{"compound": "atomic H adsorbed on α-cristobalite SiO2(101) with 4.9 Si-H per nm²", "system": "coverage 0.61 per nm², reacted: H2 (with H from the surface, unbound)", "method": "r2SCAN+rVV10", "remark": "not checked against measurements; other products may be lower", "reactive chemisorption energy, gas-phase reference (negative = exothermic) [eV]": -0.46}
{"compound": "SiCl2 adsorbed on bare Si(100), with buckled dimers (p(2×2))", "system": "coverage 0.85 per nm², reacted: split into SiCl (on Si) and Cl (on Si), 1 Si-Cl bond opened", "method": "r2SCAN+rVV10", "remark": "this method missed its lab check; other products may be lower", "reactive chemisorption energy, gas-phase reference (negative = exothermic) [eV]": -3.06}